cubic Ag (Fm3̄m, no. 225), (001)[110] shear loading, all other σ_ij = 0
functional: r²SCAN
length of the most stretched Ag–Ag bond at 0% shear strain: 2.903 Å
length of the most stretched Ag–Ag bond at 1.4% shear strain: 2.918 Å
length of the most stretched Ag–Ag bond at 3.5% shear strain: 2.944 Å
length of the most stretched Ag–Ag bond at 7% shear strain: 2.992 Å
length of the most stretched Ag–Ag bond at 10.5% shear strain: 3.044 Å